Simulation summary

crystal, symmetry, system, functional, remark, net magnetic moment [μB per atom]
Br₂Ca₃Fe₂O₅, "I4/mmm, #139", "under biaxial strain of -4.5% in the (001) plane, other dimensions fixed", r²SCAN+D3(BJ), -, 0.71
TaNi7, Fm-3m, -, r²SCAN, doubtful, 0.29
F₄Gd₃S₂, "I4/mmm, #139", +1.5% [001] uniaxial strain, HSEsol, -, 2.34
Fe6Cu3PdNi2, P4/mmm, -, r²SCAN, -, 1.60
WCr2PtC, P4/mmm, -, AM05, -, 0.00
Mg2ScNi9, R-3m, +1% biaxial strain in the (0001) plane, r²SCAN, -, 0.24
Cl₆KNiRh, "P312, #149", -, HSE06, -, 0.22
CaCr₂S₄, "P2/m, #10", uud spin arrangement, r²SCAN, -, 0.29